Calculated properties

anatase TiO2 with 1 Zn for Ti and 2 F for O in 16 formula units, lowest arrangement found, stress-free, space group P-4m2, the ideal anatase cell's axes a ≤ b by LDA (remark: the same calculation in PBEsol on the r2SCAN+rVV10 structure missed its lab check) -> high-frequency dielectric constant along a 6.39, b-axis optical permittivity 6.39, optical permittivity ε∞ along c 6.05